| formula | case | functional | Sc-N distance (bond to the leaving group) [Å] | magnitude of the imaginary frequency [cm-1] | Sc-F distance (forming bond) [Å] | angle between the forming bond and the bond to the leaving group [degrees] |
|---|---|---|---|---|---|---|
| first transition state for Sc-N bond cleavage by F⁻ in the ScN cluster model ScCl2(H2O)-NHSc(OH)2(H2O) in water | 3 further explicit waters, etchant at 1 mol/L, a path on which the metal first binds the new group; at this point: Sc-F forms | B3LYP-D4/C-PCM | 2.166 | 116 | 2.870 | 93 |